Computed values

At the DFT-HSE06 level, CrMo7N8 [#156] shows a N(E) within ~0.4 eV of EF of 0.276 states/eV per atom.